Simulation summary

tetragonal Nb5Se4 (I4/m), Ca-for-Nb substitution (12-fold site), substituted fraction x = 1/15 | hybrid DFT (HSE06) | substitution energy 1.76 eV
HfCo6Ge4Si2 (P312), Ga substituting for Ge (site 1 of 3), 1 in 12 | hybrid DFT (HSE06) (remark: doubtful: it includes the strain energy of another functional's geometry) | substitution energy 0.36 eV
TaMoN (P4/nmm), Ag substituting for Ta, 1 in 8 | DFT-PBEsol | substitution energy 4.26 eV
ZnTe (F-43m), Hf substituting for Zn, 1 in 16 | WC (remark: doubtful: it includes the strain energy of another functional's geometry) | substitution energy 1.76 eV
monoclinic ordered In1.5Al0.5Se3 (Cm), Zr-for-In substitution (4-fold site), substituted fraction x = 1/12 | rVV10 | substitution energy -2.08 eV
rhombohedral MoNiAl10 (R-3), Li-for-Ni substitution, substituted fraction x = 1/4 | DFT (r2SCAN) | substitution energy 0.31 eV
orthorhombic Y2Pt4NiGa3 (C222), Cd-for-Ga substitution (8-fold site), substituted fraction x = 1/9 | DFT (r2SCAN) | substitution energy 0.88 eV
HfNbO4 (P-421m), N substituting for O (next to 2 Hf and 1 Nb), 1 in 16 | DFT-PBEsol | substitution energy 2.44 eV
RuCu3Al8 (Pm-3m), Li substituting for Cu, 1 in 6 | rev-vdW-DF2 (remark: doubtful: it includes the strain energy of another functional's geometry) | substitution energy 1.18 eV
hexagonal InGaO3, B-for-Ga substitution, substituted fraction x = 1/6 | hybrid DFT (HSE06) (remark: doubtful: it includes the strain energy of another functional's geometry) | substitution energy 1.24 eV
trigonal BaSi2 (P-3m1), W-for-Ba substitution, substituted fraction x = 1/9 | vdW-DF2 | substitution energy 4.08 eV
NiAs-type TiS, Ta-for-Ti substitution, substituted fraction x = 1/18 | DFT (r2SCAN) | substitution energy 1.41 eV